One NH3 molecule in non-crystalline GeSe2 was studied in r2SCAN+rVV10 (remark: not checked against measurements; a learned potential made the glass; in some cells counted from a lower form of the glass), where its solution energy at the lowest site (from the free gas, negative if bound, median over 5 cells) equals -0.67 eV and its solution energy at the lowest site with zero-point energy (from the free gas, negative if bound, median over 5 cells) equals -0.60 eV.